First-principles data

Task: estimate the LC-ωPBE-D3(BJ)/SMD//B3LYP-D4 result for the aqueous Si(OH)2F-OSiH3 + HF reaction (Si–O cleavage, SiO2 cluster model) (1 further explicit water, 1 mol/L etchant, associative path other than the lowest one found) (remark: this method missed its lab check; a structure keeps a stray imaginary mode).
Answer: Gibbs free energy barrier at 25 °C (largest rise from the reactants or any preceding minimum) 63.8 kJ mol⁻¹

Q: What does PBE0-D3(BJ)/SMD//B3LYP-D4 give for HF-induced cleavage of the Sn-O bond in the Sn(OH)3-OIn(OH)2(H2O) cluster model of an In, Ga, Zn or Sn oxide (e.g. IGZO or ITO), in aqueous solution (microsolvated by 3 extra waters, 1 mol/L etchant, metal binds the entering ligand first) (remark: this method missed its lab check; the metal has fewer neighbors than in many solids, so may react far more easily than its film; the metal may hold too few waters; ωB97M-V's barriers on metals are below measured ones; forms with a further bridge, which can be much lower, were left out)?
A: The Gibbs free energy barrier at 25 °C (largest rise from the reactants or any preceding minimum) is 47.7 kJ mol⁻¹ and the log10 of the pseudo-first-order Eyring rate constant per bond in s⁻¹ at 25 °C and 1 mol/L etchant is 4.4.

Q: What does r2SCAN-D4/SMD//B3LYP-D4 give for the cleavage by aqueous HCl of the Nb–N bond in a NbO(OH)2-NHNbO(OH)2 cluster modeling the oxidized surface of niobium nitride (3 extra explicit H2O, [preassociated etchant] = 1 M, via initial coordination of the entering group to the metal) (remark: this method missed its lab check; the metal has fewer neighbors than in many solids, so may react far more easily than its film; the metal may hold too few waters; ωB97M-V's barriers on metals are below measured ones; forms with a further bridge, which can be much lower, were left out)?
A: The Gibbs free energy barrier at 25 °C (largest rise from the reactants or any preceding minimum) is 33.0 kJ mol⁻¹ and the base-10 logarithm of the per-bond Eyring rate in s⁻¹ at 25 °C and a pre-associated etchant concentration of 1 mol L⁻¹ is 7.0.

Task: estimate the PBE0-D3(BJ)/SMD//B3LYP-D4 result for the aqueous cleavage of the B-O bond of B(OH)F-OSi(OH)3 (a cluster model of borosilicate glass) by HO2⁻ (keeping its O-O bond) (3 additional explicit water molecules, 1 M etchant, associative mechanism) (remark: this method missed its lab check).
Answer: Gibbs free energy barrier at 25 °C (largest rise from the reactants or any preceding minimum) 82.5 kJ mol⁻¹ and log10 of the pseudo-first-order Eyring rate constant per bond in s⁻¹ at 25 °C and 1 mol/L etchant -1.7

Q: What does DLPNO-CCSD(T)/CBS//B3LYP-D4 plus ωB97M-V/SMD solvation give for the oxidation of the Si–Si bond in the silicon cluster model SiF3-SiH2OH by HO2⁻ in aqueous solution (alternative path (not the lowest found) via multi-step oxidation, 3 extra explicit waters, 1 M etchant) (remark: this method missed its lab check)?
A: The Gibbs free energy barrier at 25 °C (largest rise from the reactants or any preceding minimum) is 70.4 kJ mol⁻¹.

Q: What does LC-ωPBE-D3(BJ)/SMD//B3LYP-D4 give for the breaking of the Si-O bond in a cluster model of SiO2, Si(OH)2F-OSiH3, on reaction with F⁻ in the aqueous phase (6 additional explicit water molecules, 1 M etchant, associative mechanism) (remark: this method missed its lab check)?
A: The Gibbs free energy barrier at 25 °C (largest rise from the reactants or any preceding minimum) is 65.3 kJ mol⁻¹ and the log10 of the pseudo-first-order Eyring rate constant per bond in s⁻¹ at 25 °C and 1 mol/L etchant is 1.4.

Q: What does DLPNO-CCSD(T)/CBS//B3LYP-D4 plus ωB97M-V/SMD solvation give for the aqueous cleavage of the Si-N bond of SiF3-N(SiH3)2 (a cluster model of silicon nitride) by F⁻ (2 further explicit waters, etchant at 1 mol/L, associative path) (remark: this method missed its lab check; ωB97M-V's Si-N barriers are far below those from measured etch rates)?
A: The Gibbs free energy barrier at 25 °C (largest rise from the reactants or any preceding minimum) is 72.2 kJ mol⁻¹ and the log10 of the pseudo-first-order Eyring rate constant per bond in s⁻¹ at 25 °C and 1 mol/L etchant is 0.1.

Task: estimate the ωB97M-V/C-PCM//B3LYP-D4 result for the aqueous oxidation of the Si-H bond of Si(OSiH3)(SiH3)2-H (a cluster model of silicon's native oxide) by peracetic acid with HF (microsolvated with 3 more H2O, 1 mol/L etchant, pre-formed etchant complex, alternative route, oxidation in a single step) (remark: this method missed its lab check; probably too high, as this functional overestimates saddles with a long O-O bond).
Answer: Gibbs free energy barrier at 25 °C (largest rise from the reactants or any preceding minimum) 160.1 kJ mol⁻¹